First-principles data

compound; system; functional; remark; result
amorphous In-Ga-Zn oxide (In:Ga:Zn = 1:2:1); O atom (bonded to 1 In, 1 Ga and 1 Zn at 1.85 to 2.21 Å), defect-free, quenched sample 7; r²SCAN; "such values missed their lab check; a learned potential made the glass"; "¹⁷O NMR quadrupolar coupling parameter C_Q 5.18 MHz; asymmetry parameter η of the electric field gradient tensor 0.76"
non-crystalline In-Ga oxide of metal composition In:Ga = 1:5; "O atom (bonded to 3 Ga; 3.46 Å from the defect) at an O vacancy (charge +2; the missing O was bonded to 3 Ga; nearest metals Ga at 1.7 Å, Ga at 2.1 Å, Ga at 2.2 Å, Ga at 2.5 Å and Ga at 3.3 Å)"; HSE06 on r²SCAN geometries; "such values missed their lab check; a learned potential made the glass"; ¹⁷O NMR quadrupolar coupling parameter C_Q 6.36 MHz
non-crystalline In-Zn oxide of metal composition In:Zn = 5:1; O atom (bonded to 4 In at 2.13 to 2.26 Å), undefected host, quenched structure no. 3; HSE06 on r²SCAN geometries; "such values missed their lab check; a learned potential made the glass"; ¹⁷O NMR quadrupolar coupling parameter C_Q 2.75 MHz
non-crystalline In-Zn oxide of metal composition In:Zn = 1:1; "O atom (bonded to 1 In and 3 Zn; 1.68 Å from the defect) at interstitial H (charge +1; as a hydroxyl; nearest metals Zn at 2.3 Å, Zn at 2.3 Å, Zn at 2.6 Å, In at 2.6 Å and In at 2.8 Å)"; LAK on r²SCAN geometries; "such values missed their lab check; a learned potential made the glass"; ¹⁷O NMR quadrupolar coupling parameter C_Q 1.71 MHz
amorphous indium gallium zinc oxide with an atomic ratio of In:Ga:Zn = 3:1:1; "O atom (bonded to 3 In, 1 Ga and 1 Zn; 3.99 Å from the defect) at an O vacancy holding one H (charge +1; as H on metal; the missing O was bonded to 4 In; nearest metals In at 2.1 Å, In at 2.3 Å, In at 2.3 Å, In at 2.5 Å and In at 3.1 Å)"; r²SCAN; "such values missed their lab check; a learned potential made the glass"; "¹⁷O NMR quadrupolar coupling parameter C_Q 1.35 MHz; asymmetry parameter η of the electric field gradient tensor 0.31"
non-crystalline Ga-Zn oxide of metal composition Ga:Zn = 2:1; "O atom (bonded to 1 Ga and 2 Zn; to 2 Ga and 2 Zn without the defect; 2.16 Å from the defect) at interstitial H (charge +1; as a hydroxyl; nearest metals Ga at 2.5 Å, Zn at 2.6 Å, Ga at 3.2 Å, Zn at 3.3 Å and Ga at 3.3 Å)"; HSE06 on r²SCAN geometries; "such values missed their lab check; a learned potential made the glass; includes a lasting rearrangement of the glass; the sign means little, as η is near 1"; ¹⁷O NMR quadrupolar coupling parameter C_Q 3.31 MHz
amorphous In-Ga-Zn oxide (In:Ga:Zn = 2:3:1); "O atom (bonded to 3 Ga; 2.25 Å from the defect) at interstitial H (charge -1; as H on metal; nearest metals Ga at 1.6 Å, Ga at 2.3 Å, Ga at 2.5 Å, Ga at 2.7 Å and Ga at 3.0 Å)"; HSE06 on r²SCAN geometries; "such values missed their lab check; a learned potential made the glass; usually not the lowest form at this charge"; ¹⁷O NMR quadrupolar coupling parameter C_Q 5.62 MHz
non-crystalline In-Ga oxide of metal composition In:Ga = 1:1; "O atom (bonded to 1 In and 2 Ga; 3.13 Å from the defect) at an O vacancy (charge 0; the missing O was bonded to 1 In and 2 Ga; nearest metals In at 1.5 Å, Ga at 1.8 Å, Ga at 2.5 Å, Ga at 3.0 Å and Ga at 3.6 Å)"; r²SCAN; "such values missed their lab check; a learned potential made the glass"; "¹⁷O NMR quadrupolar coupling parameter C_Q 4.42 MHz; asymmetry parameter η of the electric field gradient tensor 0.32"
amorphous In-Zn oxide (In:Zn = 1:3); "O atom (bonded to 4 Zn; 3.90 Å from the defect) at an O vacancy (charge +2; the missing O was bonded to 1 In and 3 Zn; nearest metals Zn at 2.1 Å, Zn at 2.1 Å, In at 2.5 Å, Zn at 2.8 Å and In at 3.3 Å)"; HSE06 on r²SCAN geometries; "such values missed their lab check; a learned potential made the glass"; ¹⁷O NMR quadrupolar coupling parameter C_Q -2.32 MHz
non-crystalline In-Zn oxide of metal composition In:Zn = 2:1; "O atom (bonded to 4 In; 3.49 Å from the defect) at interstitial H (charge -1; as a hydroxyl; nearest metals Zn at 2.4 Å, In at 2.6 Å, In at 2.7 Å, Zn at 2.8 Å and In at 2.9 Å)"; r²SCAN; "such values missed their lab check; a learned potential made the glass; it may ionize in a larger cell; metals trap two of the electrons, and in HSE06 such forms are almost never as stable as charge +1; includes a lasting rearrangement of the glass"; "¹⁷O NMR quadrupolar coupling parameter C_Q -2.57 MHz; asymmetry parameter η of the electric field gradient tensor 0.47"
non-crystalline In-Ga oxide of metal composition In:Ga = 3:1; O atom (bonded to 3 In at 2.01 to 2.14 Å) (the higher in coupling of 2 such), undefected host, quenched structure no. 7; r²SCAN; "such values missed their lab check; a learned potential made the glass"; "¹⁷O NMR quadrupolar coupling parameter C_Q 5.19 MHz; asymmetry parameter η of the electric field gradient tensor 0.15"
amorphous In-Zn oxide (In:Zn = 1:2); "O atom (bonded to 1 In and 3 Zn; 3.83 Å from the defect) at an O vacancy holding one H (charge +1; as H on metal; the missing O was bonded to 4 Zn; nearest metals Zn at 1.8 Å, Zn at 1.8 Å, Zn at 2.0 Å, Zn at 2.4 Å and Zn at 3.1 Å)"; HSE06 on r²SCAN geometries; "such values missed their lab check; a learned potential made the glass"; ¹⁷O NMR quadrupolar coupling parameter C_Q -2.01 MHz
Ga2O3 with an amorphous structure; "O atom (bonded to 3 Ga; 2.21 Å from the defect) at an O vacancy holding two H (charge +2; as one H on metal and a hydroxyl; the missing O was bonded to 3 Ga; nearest metals Ga at 1.8 Å, Ga at 1.9 Å, Ga at 2.3 Å, Ga at 3.0 Å and Ga at 3.7 Å)"; r²SCAN; "such values missed their lab check; a learned potential made the glass; the sign means little, as η is near 1"; "¹⁷O NMR quadrupolar coupling parameter C_Q -4.63 MHz; asymmetry parameter η of the electric field gradient tensor 0.94"
amorphous In-Ga oxide (In:Ga = 2:1); "O atom (bonded to 2 In and 2 Ga; 3.20 Å from the defect) at an O vacancy holding two H (charge 0; as two H on metals; the missing O was bonded to 2 In and 2 Ga; nearest metals In at 1.9 Å, Ga at 2.1 Å, In at 2.1 Å, Ga at 2.9 Å and Ga at 3.4 Å)"; LAK on r²SCAN geometries; "such values missed their lab check; a learned potential made the glass; includes a lasting rearrangement of the glass"; ¹⁷O NMR quadrupolar coupling parameter C_Q -2.79 MHz
amorphous indium gallium zinc oxide with an atomic ratio of In:Ga:Zn = 5:1:3; "O atom (bonded to 2 In and 1 Ga; to 3 In and 1 Ga without the defect; 2.78 Å from the defect) at an O vacancy with one H 2.5 Å away (charge -1; as H on metal; the missing O was bonded to 3 In and 1 Zn; the metals nearest to the vacant site are In at 1.6 Å, In at 1.8 Å, Zn at 2.7 Å, In at 2.7 Å and In at 3.3 Å)"; LAK on r²SCAN geometries; "such values missed their lab check; a learned potential made the glass; metals trap two of the electrons, and in HSE06 such forms are almost never as stable as charge +1"; ¹⁷O NMR quadrupolar coupling parameter C_Q 4.61 MHz
amorphous Ga-Zn oxide (Ga:Zn = 1:2); "O atom (bonded to 1 Ga and 3 Zn; 3.51 Å from the defect) at interstitial H (charge +1; as a hydroxyl; nearest metals Ga at 2.4 Å, Zn at 2.4 Å, Zn at 2.5 Å, Zn at 2.9 Å and Zn at 3.0 Å)"; HSE06 on r²SCAN geometries; "such values missed their lab check; a learned potential made the glass; includes a lasting rearrangement of the glass"; ¹⁷O NMR quadrupolar coupling parameter C_Q 2.39 MHz
amorphous indium gallium zinc oxide with an atomic ratio of In:Ga:Zn = 2:1:2; O atom (bonded to 3 In and 1 Zn at 2.02 to 2.18 Å), undefected host, quenched structure no. 7; r²SCAN; "such values missed their lab check; a learned potential made the glass"; "¹⁷O NMR quadrupolar coupling parameter C_Q 1.76 MHz; asymmetry parameter η of the electric field gradient tensor 0.10"
amorphous indium gallium zinc oxide with an atomic ratio of In:Ga:Zn = 10:1:1; "O atom (bonded to 2 In and 1 Zn; 2.78 Å from the defect) at an O vacancy holding two H (charge 0; as two H on metals; the missing O was bonded to 2 Ga and 1 Zn; nearest metals Ga at 1.6 Å, Ga at 2.1 Å, Zn at 2.1 Å, Ga at 3.2 Å and In at 3.5 Å)"; r²SCAN; "such values missed their lab check; a learned potential made the glass; includes a lasting rearrangement of the glass"; "¹⁷O NMR quadrupolar coupling parameter C_Q 2.59 MHz; asymmetry parameter η of the electric field gradient tensor 0.64"
non-crystalline Ga-Zn oxide of metal composition Ga:Zn = 5:1; "O atom (bonded to 3 Ga; 3.02 Å from the defect) at an O vacancy with two H 2.7 and 4.2 Å away (charge +2; as one H on metal and a hydroxyl; the missing O was bonded to 3 Ga; the metals nearest to the vacant site are Ga at 2.0 Å, Ga at 2.1 Å, Ga at 2.4 Å, Ga at 2.8 Å and Ga at 3.4 Å)"; LAK on r²SCAN geometries; "such values missed their lab check; a learned potential made the glass"; ¹⁷O NMR quadrupolar coupling parameter C_Q 3.99 MHz
non-crystalline In-Ga oxide of metal composition In:Ga = 1:2; "O atom (bonded to 3 Ga; 3.78 Å from the defect) at interstitial H (charge +1; as a hydroxyl; nearest metals Ga at 2.4 Å, Ga at 2.5 Å, In at 3.0 Å, Ga at 3.2 Å and Ga at 3.3 Å)"; HSE06 on r²SCAN geometries; "such values missed their lab check; a learned potential made the glass; includes a lasting rearrangement of the glass"; ¹⁷O NMR quadrupolar coupling parameter C_Q 4.35 MHz
amorphous indium gallium zinc oxide with an atomic ratio of In:Ga:Zn = 3:2:1; "O atom (bonded to 1 In, 1 Ga and 1 Zn; 3.80 Å from the defect) at interstitial H (charge -1; as H on metal; nearest metals In at 1.8 Å, Ga at 2.0 Å, Zn at 2.0 Å, Ga at 2.8 Å and Ga at 3.1 Å)"; r²SCAN; "such values missed their lab check; a learned potential made the glass; usually not the lowest form at this charge"; "¹⁷O NMR quadrupolar coupling parameter C_Q 5.75 MHz; asymmetry parameter η of the electric field gradient tensor 0.72"
amorphous In-Ga-Zn oxide (In:Ga:Zn = 2:1:3); O atom (bonded to 2 In, 1 Ga and 1 Zn at 1.87 to 2.20 Å), defect-free, quenched sample 4; r²SCAN; "such values missed their lab check; a learned potential made the glass"; "¹⁷O NMR quadrupolar coupling parameter C_Q 2.65 MHz; asymmetry parameter η of the electric field gradient tensor 0.86"
amorphous indium gallium zinc oxide with an atomic ratio of In:Ga:Zn = 1:4:1; "O atom (bonded to 3 Ga; 3.40 Å from the defect) at an O vacancy holding one H (charge -1; as H on metal; the missing O was bonded to 3 Ga and 1 Zn; nearest metals Ga at 1.5 Å, Ga at 1.8 Å, Zn at 2.2 Å, Ga at 2.4 Å and Zn at 3.4 Å)"; r²SCAN; "such values missed their lab check; a learned potential made the glass; it may ionize in a larger cell; metals trap two of the electrons, and in HSE06 such forms are almost never as stable as charge +1"; "¹⁷O NMR quadrupolar coupling parameter C_Q 4.97 MHz; asymmetry parameter η of the electric field gradient tensor 0.51"
amorphous In-Zn oxide (In:Zn = 1:5); "O atom (bonded to 4 Zn; 2.82 Å from the defect) at an O vacancy holding one H (charge -1; as H on metal; the missing O was bonded to 1 In and 3 Zn; nearest metals Zn at 1.6 Å, Zn at 1.9 Å, In at 2.1 Å, Zn at 2.5 Å and Zn at 3.1 Å)"; HSE06 on r²SCAN geometries; "such values missed their lab check; a learned potential made the glass; it may ionize in a larger cell; metals trap two of the electrons, and in HSE06 such forms are almost never as stable as charge +1"; ¹⁷O NMR quadrupolar coupling parameter C_Q 1.85 MHz